Calculations on trigonal Hf<sub>2</sub>TaSi<sub>9</sub>C<sub>12</sub> (space group P31m) with DFT-PBEsol (remark: doubtful: it includes the strain energy of another functional's geometry) yield an energy of mixing from TaSi3C4 and HfSi3C4 in the P3m1 structure of 0.196 meV/atom.